Calculated properties

1. LaMgZn2In [I-4m2]: r²SCAN plasma energy ħω_p 4.5 eV, square root of the mean-square Fermi velocity 0.62 ×10⁶ m/s, D(E_F) including both spins 0.46 per eV per atom, dimensionless electron–phonon coupling (EPC) strength λ 0.36, electron–phonon transport coupling constant λ_tr 0.38, λ_tr-weighted median phonon energy 12 meV
2. MgIn [P4/mmm]: r²SCAN plasma energy ħω_p 9.6 eV, square root of the mean-square Fermi velocity 1.49 ×10⁶ m/s, D(E_F) including both spins 0.36 per eV per atom, dimensionless electron–phonon coupling (EPC) strength λ 0.49, electron–phonon transport coupling constant λ_tr 0.43, λ_tr-weighted median phonon energy 9.7 meV
3. antiperovskite La3AlN [Pm-3m]: r²SCAN plasma energy ħω_p 3.3 eV, square root of the mean-square Fermi velocity 0.49 ×10⁶ m/s, D(E_F) including both spins 0.45 per eV per atom, dimensionless electron–phonon coupling (EPC) strength λ 0.36, electron–phonon transport coupling constant λ_tr 0.38, λ_tr-weighted median phonon energy 12 meV
4. AlB2-type tantalum diboride [P6/mmm]: r²SCAN plasma energy ħω_p 9.3 eV, square root of the mean-square Fermi velocity 0.99 ×10⁶ m/s, electron–phonon coupling-weighted log-average phonon energy ħω_log 19 meV, coupling-weighted RMS phonon energy 39 meV, product λ⟨ω²⟩ of electron-phonon coupling strength and mean-square phonon energy 1700 meV², phonon energy at 50% of the integrated e-ph coupling strength λ 16 meV
5. MoRu3 [P-6m2]: r²SCAN plasma energy ħω_p 7.1 eV, square root of the mean-square Fermi velocity 0.53 ×10⁶ m/s, D(E_F) including both spins 0.96 per eV per atom, dimensionless electron–phonon coupling (EPC) strength λ 0.82, electron–phonon transport coupling constant λ_tr 0.81, λ_tr-weighted median phonon energy 20 meV
6. ordered Hf0.125Ti0.875N [Fm-3m]: PBEsol + spin-orbit coupling plasma energy ħω_p 7.1 eV, square root of the mean-square Fermi velocity 0.68 ×10⁶ m/s, D(E_F) including both spins 0.40 per eV per atom, dimensionless electron–phonon coupling (EPC) strength λ 0.71, electron–phonon transport coupling constant λ_tr 0.92, λ_tr-weighted median phonon energy 30 meV
7. Cu5Si [P-62m]: r²SCAN a-axis plasma energy 6.8 eV, c-axis plasma frequency 8.1 eV
8. LaPd2Al2 [P4/nmm]: r²SCAN plasma energy ħω_p 4.3 eV, square root of the mean-square Fermi velocity 0.43 ×10⁶ m/s, D(E_F) including both spins 0.77 per eV per atom, dimensionless electron–phonon coupling (EPC) strength λ 1.05, electron–phonon transport coupling constant λ_tr 1.00, λ_tr-weighted median phonon energy 9.0 meV